Computed values

crystal & space group & system & method & remark & result & experiment \\
\hline
lithium silver sulfide (LiAgS2) & Pnnm & - & PET-OMAD-S (machine-learned potential) & - & bulk modulus B_0 40 GPa & - \\
intermetallic MoFeGa & I4mm & uniaxial [001] strain of +3.6% & AM05 & doubtful & V/N 12.9 Å³ per atom & - \\
B1 LiF & - & under 20 GPa pressure & LDA & - & conduction-band effective mass 1.18 m₀ & - \\
cobalt nickel silicide (CoNiSi4) & P4/mmm & - & PBEsol & - & product of resistivity and electron mean free path along the c direction 15.62 10⁻¹⁶ Ω m² & - \\
A15 V3Ga & Pm-3n & - & WC & - & density of electronic states g(E) within roughly 0.2 eV on either side of the Fermi level 1.897 states/eV per atom; highest spin magnetic moment among all atomic sites 0.001 μ_B & - \\
TaTiN2O & Fmmm & - & PBE & - & magnetic moment per atom 0.20 μB per atom & - \\
CdTeMoO6 & P-421m & biaxial ε_∥ = +2%, (001) plane & PBE+D3(BJ) & - & unit cell dimension a 5.404 Å; lattice parameter c 8.954 Å; crystal density 5.486 g/cm^3; average nearest-neighbor distance 1.878 Å; shortest bond length from Mo to its first coordination sphere 1.723 Å; maximum first-shell bond length around molybdenum 1.879 Å & unstrained CdTeMoO6 (tetragonal, P-421m): a = 5.286 Å, density 5.59 g/cm³ (directly measured density) \\
periclase (MgO) & - & +2.4% equibiaxial strain in (001), other strain components zero & GLLB-SC & - & conduction-band effective mass 0.40 m₀ & - \\